{"formula": "melt-quenched amorphous GeSbTe (atomic ratio Ge:Sb:Te = 8:22:70)", "xc": "r2SCAN with HSE06's shift", "remark": "a learned potential made the glass; this method failed a lab check: Tauc gap, between like materials", "calculated Tauc gap [eV]": 0.401}
{"formula": "melt-quenched amorphous GeSbTe (atomic ratio Ge:Sb:Te = 9:53:38)", "xc": "r2SCAN with HSE06's shift", "remark": "a learned potential made the glass; this method failed a lab check: Tauc gap, between like materials", "calculated Tauc gap [eV]": 0.399}
{"formula": "amorphous Nb35Ta24Ti16Te25 oxide", "xc": "r2SCAN with HSE06's shift", "remark": "a learned potential made the glass", "calculated Tauc gap [eV]": 3.925, "index of refraction at 633 nm": 2.168}
{"formula": "melt-quenched amorphous Sn–Al–Ga–O (25.2 at.% Sn, 6.6 at.% Al, 3.1 at.% Ga and 65 at.% O)", "xc": "r2SCAN with HSE06's shift", "remark": "a learned potential made the glass", "calculated Tauc gap [eV]": 2.599, "index of refraction at 633 nm": 2.000}